Calculated properties

When the band of the bend of CH bonded to two C and Ru (the 2nd highest in wavenumber of 5 such; one mode per cell) at the reacting site before the step O-Ru(C5H5)* + H2O → O-Ru(OH)* + CpH (earlier: RuCp2 binds at O-H and loses Cp as CpH) on α-cristobalite SiO2(101) with 4.9 single silanols per nm² (1.6 nm² cell) is calculated with DFT (PBEsol) (remark: such values missed their lab check in r2SCAN+rVV10), the harmonic vibrational frequency is 1213 cm⁻¹.
We ran r2SCAN+rVV10 on the band of the symmetric Si-C stretch of CH3 bonded to Si (one mode per cell) at the reacting site after the step SiMe2(NMe2)2 → SiMe2(NMe2)* + NMe2* on adsorbate-free (-111) face of monoclinic-phase HfO2 (1.3 nm² cell) (remark: such values missed their lab check in r2SCAN+rVV10; the product may have lower forms) and found that its harmonic vibrational frequency is 694 cm⁻¹ and its harmonic wavenumber ν̃ of the deuterated analogue (D instead of H) is 598 cm⁻¹.
When Zr on Y's site next to interstitial H in cubic Y2O3 in Ia-3 (charge 0, C1 symmetry, local vibrational mode: the 3rd highest of 3) is calculated with PBEsol at r2SCAN's lattice, the harmonic frequency is 917 cm⁻¹.
We ran HSE06 at r2SCAN's lattice on C on Al's site next to Mg on Al's site in α-Al2O3 in R-3c (charge +3, C1 symmetry, local vibrational mode: the highest of 3, mainly a stretch of O-C) (remark: its lab check passed, but had no case like this; the ground state's spin is unsure) and found that its harmonic frequency is 1495 cm⁻¹.
We ran r2SCAN meta-GGA on N on S's site next to W on Mo's site in 2H-MoS2 in P63/mmc (2H polytype, at the measured lattice, charge -1, Cs symmetry, local vibrational mode: the 2nd highest of 4) and found that its harmonic frequency is 568 cm⁻¹ and its harmonic LVM frequency (defect nitrogen as ¹⁵N instead of ¹⁴N) is 550 cm⁻¹.
When the band of the S-C stretch of CH2 bonded to C and S (one mode per cell) at the reacting site after the step EtSH → SEt* + H* (EtSH dissociates at a bond to H) on clean Cu(111) (0.9 nm² cell) is calculated with rev-vdW-DF2 (remark: such values missed their lab check in r2SCAN+rVV10; the product may have lower forms), the harmonic vibrational frequency is 583 cm⁻¹.
When the band of the O-H stretch of OH bonded to two Zr (one mode per cell) at the reacting site before the step O-H* + SiMe3(NMe2) → O-SiMe3* + HNMe2 on hydroxylated monoclinic ZrO2(001), with 7.5 bridging OH per nm² (1.1 nm² cell) is calculated with r2SCAN+rVV10 (remark: such values missed their lab check in r2SCAN+rVV10), the harmonic vibrational frequency is 3812 cm⁻¹, the 0→1 transition wavenumber (Morse oscillator estimate) is 3626 cm⁻¹ and the harmonic wavenumber ν̃ of the deuterated analogue (D instead of H) is 2774 cm⁻¹.
We ran r2SCAN meta-GGA on a Be substitutional on Ga adjacent to a Li interstitial in zinc-blende GaAs in F-43m, cubic (charge 0, C3v symmetry, local vibrational mode: the 3rd highest of 4, 2-fold degenerate) (remark: may depend on the cell's size and k-points) and found that its harmonic frequency is 349 cm⁻¹ and its vibrational frequency in the harmonic approximation with lithium-6 rather than lithium-7 in the defect centre is 369 cm⁻¹.
When the band of the antisymmetric Mo-O stretch of O bonded to Mo and Ti (one mode per cell) at the reacting site after the step MoO2Cl* → MoO2* + Cl* (earlier: MoO2Cl2 dissociates at its bond to Cl) on bare TiO2(101) (anatase) (1.2 nm² cell) is calculated with r2SCAN+rVV10 (remark: such values missed their lab check in r2SCAN+rVV10; the product may have lower forms), the harmonic vibrational frequency is 769 cm⁻¹.
We ran DFT (PBEsol) on the band of the rock of CH3 bonded to Si (the lower in wavenumber of 2 such; one mode per cell) at the reacting site after the step N-H* + SiMe3(NMe2) → N-SiMe2(NMe2)* + CH4 on β-Si3N4(0001) surface terminated with 6.0 NH2 and 6.0 NH per nm² (1.5 nm² cell) (remark: such values missed their lab check in r2SCAN+rVV10; the product may have lower forms) and found that its harmonic vibrational frequency is 719 cm⁻¹.
We ran rev-vdW-DF2 on the band of the bend of IrH bonded to 9 Ir (mixed with the rock of GeH3 bonded to Ir; the higher in wavenumber of 2 such; one mode per cell) at the reacting site after the step GeH4 → GeH3* + H* on clean Ir(111) (1.0 nm² cell) (remark: such values missed their lab check in r2SCAN+rVV10; the product may have lower forms) and found that its harmonic vibrational frequency is 426 cm⁻¹.
We ran HSE06 at r2SCAN's lattice on N on O's site next to Sr on Hf's site in HfZrO4 in Pc (polar orthorhombic phase, Hf and Zr in alternate (001) planes, charge -1, at a 4-fold site of O, C1 symmetry, local vibrational mode: the only one, mainly a stretch of O-N) (remark: its lab check passed, but had no case like this; may lie within the host's longitudinal optical band) and found that its harmonic frequency is 864 cm⁻¹.
When the band of the antisymmetric deformation of CH3 bonded to N (the lower in wavenumber of 2 such; 2 modes per cell) at the reacting site after the step SiMe3(NMe2) → SiMe3* + NMe2* on clean W(110) (1.1 nm² cell) is calculated with r2SCAN+rVV10 (remark: such values missed their lab check in r2SCAN+rVV10; the product may have lower forms), the mean harmonic wavenumber weighted by IR intensity is 1379 cm⁻¹ and the harmonic wavenumber ν̃ of the deuterated analogue (D instead of H) is 987 cm⁻¹.
We ran r2SCAN+rVV10 on the band of the Mo-F stretch of F bonded to Mo and W (4 modes per cell) at the reacting site before the step WF5* → WF4* + F* (earlier: WF6 dissociates at its bond to F) on clean Mo(110) (1.1 nm² cell) (remark: such values missed their lab check in r2SCAN+rVV10) and found that its mean harmonic wavenumber weighted by IR intensity is 357 cm⁻¹.
We ran r2SCAN+rVV10 on the band of the skeletal bend at Mo bonded to Cl and four O (mixed with the skeletal bend at Ga bonded to Cl and three O; one mode per cell) at the reacting site after the step MoO2Cl2 → MoO2Cl* + Cl* on clean β-Ga2O3(010) slab (1.4 nm² cell) (remark: such values missed their lab check in r2SCAN+rVV10; other bonds also changed, which the equation doesn't show; the product may have lower forms; less sure, as it couples to atoms that were held) and found that its harmonic vibrational frequency is 452 cm⁻¹.
When the band of the rock of CH3 bonded to C (mixed with the rock of CH2 bonded to C and N; the higher in wavenumber of 2 such; one mode per cell) at the reacting site before the step O-H* + O-SiH2(NEt2)* → (O)2SiH2* + HNEt2 (earlier: SiH2(NEt2)2 binds at O-H and loses NEt2 as HNEt2) on amorphous InGaZnO4 surface model (OH coverage = 6.9 nm⁻²) (1.2 nm² cell) is calculated with DFT (PBEsol) (remark: such values missed their lab check in r2SCAN+rVV10; one small patch, and a learned potential made the glass), the harmonic vibrational frequency is 1085 cm⁻¹.